Computed values

MgCo2B2 (I4/mmm, #139) by PBEsol -> lowest optical phonon at the zone centre (negative if imaginary) 246.8 cm⁻¹
BaSr2CaMg4Co4Ge8 (I4/mmm, #139) by MACE-MPA-0 (machine-learned potential) -> lowest optical phonon at the zone centre (negative if imaginary) -101.9 cm⁻¹
ordered TiTe0.5Se0.5 (P-6m2, #187) by SevenNet-l3i5 (machine-learned potential) -> lowest optical phonon at the zone centre (negative if imaginary) 122.7 cm⁻¹
UFe3B2 (P6/mmm, #191), +1.5% biaxial strain in the (0001) plane by r²SCAN -> lowest optical phonon at the zone centre (negative if imaginary) -32.61 cm⁻¹
ScPtCoCu (Pmmm, #47) by PET-OMat-S (machine-learned potential) -> lowest optical phonon at the zone centre (negative if imaginary) 126.6 cm⁻¹
Fe2Co7Ni3 (Cm, #8) by SevenNet-0 (machine-learned potential) -> lowest optical phonon at the zone centre (negative if imaginary) 91.79 cm⁻¹
C11H20N2S3 (P1, #1) by SevenNet-0+D3(BJ) (machine-learned potential) -> lowest optical phonon at the zone centre (negative if imaginary) 52.12 cm⁻¹
AgCu4NiSn2 (Pmm2) by MACE-MPA-0 (machine-learned potential) -> lowest optical phonon at the zone centre (negative if imaginary) 65.22 cm⁻¹